Calculated properties

PBEsol predicts that Mo segregated at the Σ7 (21-30)[0001] symmetric tilt grain boundary in hcp Ru (1 solute atom per 0.61 nm²) (remark: the same calculation in r2SCAN missed its lab check) has a segregation energy from a substitutional site in bulk Ru (negative if bound) (most stable site) of -0.47 eV.